Computed values

With HSE, we obtain for Hg1 Se2 Te1 [C2/m] a calculated energy band gap of 0.94 eV.
Calculations on N5 Sc1 Zr4 [C2/m] with r²SCAN yield a calculated energy band gap of 0.00 eV.
With HSE, we obtain for RbTlGeS3 [C2/m] a calculated energy band gap of 2.55 eV.
With HSE, we obtain for Cr2 Ra3 S6 [R-3c] a calculated energy band gap of 2.11 eV.